DFT results

- Co15PdMn8Ga8 (space group F-43m): DFT (r2SCAN) mean density of states in a window of roughly ±0.4 eV centred on E_F 0.677 states/eV per atom, spin polarisation in the vicinity of the Fermi level 12.87 %, max. atomic spin moment m_s 3.119 μB
- rhombohedral SnGe3Se3Te (space group R3m): SCAN direction-averaged hole mass m_h (harmonic mean) 0.350 m₀
- Ba2SiSe3S2 (space group Cm): DFT (PBEsol) mean nearest-neighbour distance of Se 2.249 Å, mean nearest-neighbour distance of S 2.178 Å
- ilmenite nickel titanium trioxide, Sn substituting for Ni, x_Sn = 25%: r²SCAN+rVV10 (remark: not the ground state) total magnetization of the cell 6 μB, max. atomic spin moment m_s 1.675 μB
- In2Ga6Se7S, Te substituting for Se (site 1 of 7) in a sheet, 1 in 14: hybrid DFT (HSE06) conduction band minimum below the vacuum level 3.73 eV
- Hf6TiC5N2 (space group Cm): DFT (r2SCAN) mean density of states in a window of roughly ±0.4 eV centred on E_F 0.181 states/eV per atom
- tetragonal intermetallic Ti5InBi2 (space group I4/mcm), (101) surface plane, film 12.0 angstroms in thickness: r²SCAN+SOC (remark: doubtful: it includes the strain energy of another functional's geometry) E_surf 1.22 J m-2
- Zr6RuIn (space group R-3), (10-10) surface, 4.7 Å film: hybrid DFT (HSE06) work function 3.41 eV
- triclinic RbBr4 (rubidium bromide) (space group P1), Ba substituting for Rb (9-fold site), 1 of 6 replaced: DFT (PBEsol) theoretical largest spacing between adjacent energy levels near the Fermi level 0.893 eV, theoretical gap between the highest occupied and lowest unoccupied levels 0.113 eV
- monoclinic ordered In2Te0.5S0.5 (space group C2/m): DFT (r2SCAN) mean atomic volume 28.0 Å³ per atom
- Ti3Si (space group Cmcm), Ga substituting for Si, 1 in 8: DFT (r2SCAN) a 5.743 Å, unit-cell parameter b 9.592 Å, c lattice constant 4.513 Å, mean distance between the dopant and its 12 nearest neighbours 2.811 Å, volume change per atom 0.562 %
- cubic BaFeO3 (space group Pm-3m), Cs substituting for Ba, 1 of 8 replaced: hybrid DFT (HSE06) total magnetization of the cell 31 μB, max. atomic spin moment m_s 3.712 μB